Calculated properties

With RPBE, we obtain for the (001) MnPd3Zn2 surface in P2/m, monoclinic an adsorption energy of H by RPBE of 0.00 eV.

Calculations on the (001) VSiAs surface in P4/nmm, tetragonal (slab: large) with RPBE yield an adsorption energy of H by RPBE of 0.13 eV, an adsorption energy of OH by RPBE of 0.50 eV and an adsorption energy of H less that of OH by RPBE of -0.37 eV.

With RPBE, we obtain for the (100) RhBiSb surface in P21/c, monoclinic an adsorption energy of H by RPBE of -0.03 eV.

With RPBE, we obtain for the (103) surface of Na3Ca2TaO6 in Fddd an adsorption energy of H by RPBE of 0.56 eV.